Simulation summary

1. (110) Sc5Pd4Au surface in P4/mmm, 9.2 Å film: HSE12 mean density of states in a window of roughly ±0.2 eV centred on EF 0.468 states/eV per atom
2. U2AsN2 in P-3m1: LDA mean density of states in a window of roughly ±0.2 eV centred on EF 1.878 states/eV per atom, spin polarization P close to the Fermi level 27.86 %, largest atomic spin magnetic moment 0.428 Bohr magnetons [experimental value: ordered moment 1.3 μB (for U, 4.2 K)]
3. Au13Cu2 in P-1, (100) surface, 9.9 Å film: r²SCAN mean density of states in a window of roughly ±0.2 eV centred on EF 0.298 states/eV per atom
4. SrLaCu2Sb2 in P-3m1: PBEsol mean density of states in a window of roughly ±0.2 eV centred on EF 0.371 states/eV per atom, shear modulus (VRH average) 39.54 GPa, E_VRH 98.72 GPa, second-order elastic constant C11 140.0 GPa, second-order elastic constant C12 49.20 GPa, second-order elastic constant C13 37.88 GPa
5. HfZrTa2Si2, (100)-oriented film, about 8 Å thick: HSE06 mean density of states in a window of roughly ±0.2 eV centred on EF 0.656 states/eV per atom
6. NbNi2Sn in Fm-3m: r2SCAN+rVV10 mean density of states in a window of roughly ±0.2 eV centred on EF 0.506 states/eV per atom, mean Fermi speed 4.205 10⁵ m/s
7. (100) ZrCuSi2 surface in P4/nmm, 5.5 Å film: LDA mean density of states in a window of roughly ±0.2 eV centred on EF 0.551 states/eV per atom
8. Rh2AgZn3 in Cmmm, (010) surface, 12.7 Å film: HSE06 mean density of states in a window of roughly ±0.2 eV centred on EF 0.187 states/eV per atom